Calculated properties

When SiGe:O (F-43m, [O] = 1.5×10²¹ cm⁻³, 6.25% of the Si sublattice) (ordered alloy, periodic array of neutral dopants, at the undoped r2SCAN lattice, site symmetry mm2, no spin-orbit coupling) is calculated with HSE06 on r2SCAN geometries (remark: not checked against measurements), the theoretical band gap of the undoped host is 1.091 eV.